At the HSE06+D3(BJ) level, Ru on the Nb site (RuNb) (site 2 of 2) in niobium diselenide (P6$_3$/mmc) (1 in 16) (remark: doubtful: the cells may differ in a second way, such as a distortion that only some of them made, so their differences needn't come from the stated change) shows a density of states within about 0.4 eV of the Fermi level of 0.364 states/eV per atom.